Simulation summary

With HSE06 on r2SCAN geometries, we obtain for an In atom (neighbours O at 2.10, 2.14, 2.15, 2.16 and 2.36 Å; nearest metal In at 3.23 Å; 3.93 Å from the defect) at an O vacancy with one H 3.6 Å away (charge 0; as H on metal; the missing O was bonded to 2 In and 2 Zn; the metals nearest to the vacant site are In at 1.9 Å, In at 2.2 Å, Zn at 2.3 Å, Zn at 2.5 Å and In at 3.5 Å) in amorphous indium gallium zinc oxide with an atomic ratio of In:Ga:Zn = 1:1:4 (remark: not checked against measurements; a learned potential made the glass; it may ionize in a larger cell; this method's Ga and In couplings were 30 to 70% too small in two measured radicals; the isotropic part lacks core polarization; this form is never the stable one in HSE06) a ¹¹⁵In isotropic hyperfine coupling constant of 47.4 MHz, a smallest-magnitude principal value of the ¹¹⁵In hyperfine tensor of 45.9 MHz, an intermediate-magnitude principal value of the ¹¹⁵In hyperfine tensor of 46.1 MHz and a largest-magnitude principal value of the ¹¹⁵In hyperfine tensor of 50.3 MHz. Calculations on an In atom (neighbours O at 2.14, 2.17, 2.18 and 2.18 Å; H at 2.38 Å; nearest metal Zn at 2.75 Å; 2.02 Å from the defect) with the most spin in its sphere at an O vacancy holding one H (charge 0; as H on metal; the missing O was bonded to 3 In and 1 Zn; nearest metals Zn at 1.9 Å, In at 2.0 Å, In at 2.3 Å, In at 2.6 Å and Zn at 3.7 Å) in amorphous In-Ga-Zn oxide (In:Ga:Zn = 1:1:2) with r2SCAN meta-GGA (remark: not checked against measurements; a learned potential made the glass; it may ionize in a larger cell; this method's Ga and In couplings were 30 to 70% too small in two measured radicals; the isotropic part lacks core polarization; this form is never the stable one in HSE06) yield a ¹¹⁵In isotropic hyperfine coupling constant of 4778 MHz, a smallest-magnitude principal value of the ¹¹⁵In hyperfine tensor of 4724 MHz, an intermediate-magnitude principal value of the ¹¹⁵In hyperfine tensor of 4726 MHz and a largest-magnitude principal value of the ¹¹⁵In hyperfine tensor of 4884 MHz. With r2SCAN meta-GGA, we obtain for an In atom (neighbours O at 2.11, 2.12, 2.13, 2.15 and 2.25 Å; nearest metal Zn at 2.99 Å; 2.02 Å from the defect) at an O vacancy with one H 2.4 Å away (charge 0; as H on metal; the missing O was bonded to 2 In and 2 Zn; the metals nearest to the vacant site are In at 1.8 Å, In at 2.0 Å, In at 2.5 Å, Zn at 2.5 Å and Zn at 2.8 Å) in amorphous indium gallium zinc oxide with an atomic ratio of In:Ga:Zn = 5:1:6 (remark: not checked against measurements; a learned potential made the glass; it may ionize in a larger cell; this method's Ga and In couplings were 30 to 70% too small in two measured radicals; the isotropic part lacks core polarization; this form is never the stable one in HSE06) a ¹¹⁵In isotropic hyperfine coupling constant of 790 MHz, a smallest-magnitude principal value of the ¹¹⁵In hyperfine tensor of 750 MHz, an intermediate-magnitude principal value of the ¹¹⁵In hyperfine tensor of 753 MHz and a largest-magnitude principal value of the ¹¹⁵In hyperfine tensor of 866 MHz. With HSE06 on r2SCAN geometries, we obtain for an In atom (neighbours O at 2.19, 2.21, 2.22, 2.24, 2.26 and 2.45 Å; nearest metal Ga at 3.10 Å; 7.64 Å from the defect) at an O vacancy holding one H (charge 0; as H on metal; the missing O was bonded to 4 In; nearest metals In at 2.0 Å, In at 2.3 Å, In at 2.4 Å, Ga at 3.4 Å and Ga at 3.6 Å) in amorphous In-Ga oxide (In:Ga = 1:2) (remark: not checked against measurements; a learned potential made the glass; it may ionize in a larger cell; this method's Ga and In couplings were 30 to 70% too small in two measured radicals; the isotropic part lacks core polarization; this form is never the stable one in HSE06) a ¹¹⁵In isotropic hyperfine coupling constant of 235 MHz, a smallest-magnitude principal value of the ¹¹⁵In hyperfine tensor of 234 MHz, an intermediate-magnitude principal value of the ¹¹⁵In hyperfine tensor of 235 MHz and a largest-magnitude principal value of the ¹¹⁵In hyperfine tensor of 236 MHz. With HSE06 on r2SCAN geometries, we obtain for an In atom (neighbours O at 2.07, 2.08, 2.15, 2.20 and 2.21 Å; nearest metal Zn at 2.97 Å; 7.35 Å from the defect) at an O vacancy holding one H (charge 0; as H on metal; the missing O was bonded to 2 Ga and 1 Zn; nearest metals Ga at 1.7 Å, Zn at 1.9 Å, Ga at 2.3 Å, Zn at 3.0 Å and In at 3.4 Å) in amorphous In-Ga-Zn oxide (In:Ga:Zn = 2:1:2) (remark: not checked against measurements; a learned potential made the glass; it may ionize in a larger cell; this method's Ga and In couplings were 30 to 70% too small in two measured radicals; the isotropic part lacks core polarization; this form is never the stable one in HSE06) a ¹¹⁵In isotropic hyperfine coupling constant of 57.4 MHz, a smallest-magnitude principal value of the ¹¹⁵In hyperfine tensor of 57.1 MHz, an intermediate-magnitude principal value of the ¹¹⁵In hyperfine tensor of 57.3 MHz and a largest-magnitude principal value of the ¹¹⁵In hyperfine tensor of 57.9 MHz. With HSE06 on r2SCAN geometries, we obtain for an In atom (neighbours O at 2.02, 2.11, 2.13, 2.15 and 2.29 Å; nearest metal Ga at 2.91 Å; 5.43 Å from the defect) at an O vacancy holding one H (charge 0; as H on metal; the missing O was bonded to 1 In and 2 Ga; nearest metals Ga at 1.7 Å, Ga at 1.9 Å, In at 2.4 Å, Ga at 3.4 Å and Zn at 3.5 Å) in amorphous In-Ga-Zn oxide (In:Ga:Zn = 1:4:1) (remark: not checked against measurements; a learned potential made the glass; it may ionize in a larger cell; this method's Ga and In couplings were 30 to 70% too small in two measured radicals; the isotropic part lacks core polarization; this form is never the stable one in HSE06) a ¹¹⁵In isotropic hyperfine coupling constant of 181 MHz, a smallest-magnitude principal value of the ¹¹⁵In hyperfine tensor of 178 MHz, an intermediate-magnitude principal value of the ¹¹⁵In hyperfine tensor of 178 MHz and a largest-magnitude principal value of the ¹¹⁵In hyperfine tensor of 187 MHz. With r2SCAN meta-GGA, we obtain for an In atom (neighbours O at 2.05, 2.07, 2.16 and 2.18 Å; nearest metal Zn at 3.04 Å; 3.99 Å from the defect) at an O vacancy holding one H (charge 0; as H on metal; the missing O was bonded to 2 Ga and 2 Zn; nearest metals Ga at 1.8 Å, Ga at 2.1 Å, Zn at 2.5 Å, Zn at 2.9 Å and Zn at 2.9 Å) in amorphous indium gallium zinc oxide with an atomic ratio of In:Ga:Zn = 1:3:6 (remark: not checked against measurements; a learned potential made the glass; this method's Ga and In couplings were 30 to 70% too small in two measured radicals; the isotropic part lacks core polarization; this form is never the stable one in HSE06) a ¹¹⁵In isotropic hyperfine coupling constant of 461 MHz, a smallest-magnitude principal value of the ¹¹⁵In hyperfine tensor of 429 MHz, an intermediate-magnitude principal value of the ¹¹⁵In hyperfine tensor of 437 MHz and a largest-magnitude principal value of the ¹¹⁵In hyperfine tensor of 517 MHz. Calculations on an In atom (neighbours O at 2.09, 2.12, 2.17, 2.24 and 2.25 Å; nearest metal Ga at 2.97 Å; 6.62 Å from the defect) at an O vacancy holding one H (charge 0; as H on metal; the missing O was bonded to 2 In and 2 Zn; nearest metals Zn at 1.9 Å, In at 2.3 Å, In at 2.3 Å, Zn at 2.5 Å and Zn at 3.1 Å) in amorphous indium gallium zinc oxide with an atomic ratio of In:Ga:Zn = 3:1:1 with LAK on r2SCAN geometries (remark: not checked against measurements; a learned potential made the glass; it may ionize in a larger cell; the isotropic part lacks core polarization; this form is never the stable one in HSE06) yield a ¹¹⁵In isotropic hyperfine coupling constant of 85.0 MHz, a smallest-magnitude principal value of the ¹¹⁵In hyperfine tensor of 84.0 MHz, an intermediate-magnitude principal value of the ¹¹⁵In hyperfine tensor of 84.0 MHz and a largest-magnitude principal value of the ¹¹⁵In hyperfine tensor of 87.0 MHz.